Computed values

PBEsol+D3(BJ) run on Sb₂Te₃ (R-3m, rhombohedral), sheet, thickness 1 layer finished: cleavage energy = 0.79 J/m2